single Zn adatom on the Pd(100) surface by DFT (PBEsol) -> distance to the nearest Pd atom (at the easiest hop's saddle) 2.40 Å, height above the clean surface's outermost atom (at the easiest hop's saddle) 1.91 Å, Bader charge (at the easiest hop's saddle) 0.36 e, magnitude of its Hirshfeld spin moment (at the easiest hop's saddle) 0.00 μB
a single Co adatom on one layer of pseudomorphic Pd on Cu(111) by r2SCAN+rVV10 (remark: a lower site may have been missed; the added element's arrangement is assumed) -> distance to the nearest Pd atom (at the easiest hop's saddle) 2.38 Å, height above the clean surface's outermost atom (at the easiest hop's saddle) 2.06 Å, Bader charge (at the easiest hop's saddle) 0.48 e, magnitude of its Hirshfeld spin moment (at the easiest hop's saddle) 2.50 μB